First-principles data

Formula, System, Method, Remark, Energy of the heaped or upright form less the flat-lying form [eV]
Mn_6 cluster on the clean Ti-terminated TiN(111) surface, "adsorption only, no surface reaction", RPBE, "the same calculation in r2SCAN+rVV10 missed its lab check; a larger cell may hold a lower, longer shape; the slab's magnetism may be an artefact", 1.09